{"compound": "Li3Ho3Bi4", "space_group": "I-43d", "method": "DFT (PBE)", "remark": "4f levels left out", "theoretical Eg [eV]": 0.45}
{"compound": "Si3As2P", "space_group": "Amm2", "method": "hybrid DFT (HSE06)", "theoretical Eg [eV]": 2.03}
{"compound": "AuAgLa", "space_group": "C2/m, no. 12", "method": "DFT (r2SCAN)", "enthalpy of formation [eV atom⁻¹]": -0.61}
{"compound": "CaLuPd6Ge", "space_group": "P21/m", "method": "DFT (r2SCAN)", "magnetic moment [μB/atom]": 0.00}
{"compound": "MoTaCuO6", "space_group": "R3, no. 146", "method": "DFT (r2SCAN)", "magnetic moment [μB/atom]": 0.00}
{"compound": "VPbCsO4", "space_group": "Pnma, no. 62", "method": "DFT (r2SCAN)", "magnetic moment [μB/atom]": 0.00}
{"compound": "Be2Co2Th", "space_group": "I4/mmm, no. 139", "method": "DFT (r2SCAN)", "cell volume per atom [Å³/atom]": 13.7}
{"compound": "RhTeF", "space_group": "P6_3/mmc, no. 194", "method": "hybrid DFT (HSE06)", "theoretical direct band gap [eV]": 2.39}
{"compound": "K14Co8O23", "space_group": "C2/m", "method": "r2SCAN+U", "magnetic moment [μB/atom]": 0.00}
{"compound": "FeLa2LiO6", "space_group": "C2/m, no. 12", "method": "DFT (r2SCAN)", "largest local moment [Bohr magnetons]": 2.37, "net magnetization [T]": 0.00, "magnetic energy difference ΔE = E_other − EFM (lowest-energy other order) [meV per magnetic atom]": -12.5}
{"compound": "HgAu2S2", "space_group": "P212121", "method": "r2SCAN with spin-orbit coupling", "VBM spin splitting (r2SCAN) [meV]": 8, "Rashba spin-orbit coupling strength at the top of the valence band in r2SCAN [eV Å]": 0.40, "single-axis spin fraction at the valence band edge in r²SCAN [%]": 82, "overall uniaxial spin fraction at the valence band maximum in r²SCAN [%]": 82, "spin splitting at the bottom of the conduction band with the r2SCAN meta-GGA [meV]": 11}
{"compound": "Pb3CdCl8", "space_group": "R-3m", "method": "vdW-DF3-opt2", "enthalpy of formation [eV atom⁻¹]": -1.25}
{"compound": "CoFe3Si2", "space_group": "P-3m1, no. 164", "method": "DFT (r2SCAN)", "theoretical Eg [eV]": 0.00}
{"compound": "W2O5", "space_group": "C2/c, no. 15", "method": "r2SCAN+U", "enthalpy of formation [eV atom⁻¹]": -2.07, "measured": "W2O5 (phase not stated): formation enthalpy = -1410 kJ/mol (298 K)"}
{"compound": "Ca2MnFeSn2", "space_group": "P-4m2", "method": "DFT (r2SCAN)", "remark": "the magnetic order is undecided", "largest local moment [Bohr magnetons]": 4.04, "net magnetization [T]": 0.00, "spin polarization ratio at the Fermi energy (absolute value) [%]": 0.0, "magnetic energy difference ΔE = E_other − EFM (lowest-energy other order) [meV per magnetic atom]": -112}
{"compound": "LiClO4·H2O", "space_group": "P1, no. 1", "method": "hybrid DFT (HSE06)", "theoretical Eg [eV]": 8.08}